First-principles data

hybrid DFT (HSE06) gives interstitial Au in Al<sub>2</sub>SbAs (P-4m2) (ordered phase of the alloy) a closest gold–aluminum distance, charge state +1 of 2.59 Å and a closest gold–aluminum distance, charge state -1 of 2.51 Å.